La2Pd6B in R-3m, (0001) surface, 15.4 Å film
functional: HSE06 hybrid DFT
remark: doubtful: it includes the strain energy of another functional's geometry
surface energy: 0.88 J/m2

Ti5Ge3 in P6_3/mcm
functional: r2SCAN+D3(BJ)
density of states within about 0.4 eV of the Fermi level: 0.653 states/eV per atom

Sn2CdTe3(100) surface in I4/mmm, 4.4-Å-thick slab
functional: WC
ionization potential: 4.86 eV

Pb3S2Se in Immm, (100) surface, 6.3 Å film
functional: optPBE-vdW
remark: doubtful: it includes the strain energy of another functional's geometry
surface energy: 0.68 J/m2

AuPt3Sb8 in R-3
functional: r2SCAN+SOC
remark: doubtful: it includes the strain energy of another functional's geometry
formation energy: -0.39 eV/atom

Al4Ir8WMo2Nb in I4/mmm
functional: DFT (PBEsol)
formation energy: -0.68 eV/atom

ferroelectric TaLiO3, tantalum-site cobalt (Co(Ta)), 1/8 substitution
functional: LDA+U
remark: doubtful
calculated widest gap near the Fermi level: 1.043 eV
measured: undoped TaLiO3 (R3c): band gap = 4.7 eV

In5Al in Cmmm, neutral In vacancy (site 1 of 3), 36-atom cell, Al-rich
functional: r2SCAN meta-GGA
remark: doubtful: the cells may differ in a second way, such as a distortion that only some of them made, so their differences needn't come from the stated change
formation energy: -0.19 eV